First-principles data

| Crystal | Space group | System | Functional | Result |
|---|---|---|---|---|
| K2UO4 | I4/mmm | +2% biaxial strain in the (100) plane | hybrid DFT (HSE06) | computed lowest direct band-gap energy E$_{dir}$ 4.077 eV |
| PbZrTi2O7 | P21/m | - | hybrid DFT (HSE06) | computed band gap 3.54 eV |
| Hg$_3$Zn$_4$Te$_7$ | Cm | - | SevenNet-l3i5 (machine-learned potential) | bulk modulus K 39 GPa |
| BaBiSbB$_2$O$_7$ | R3 | - | MACE-MPA-0 (machine-learned potential) | V/N 14.7 Å³ per atom |